Crystal, Symmetry, Method, Remark, Energy of mixing from TiCrIr6 and TiCrRu6 in the P4/mmm structure [meV/atom]
Ir₂Ru₄CrTi, Cmmm, r²SCAN, "doubtful: the cells may be in different spin or electronic states, so their differences needn't come from the stated change", -22.47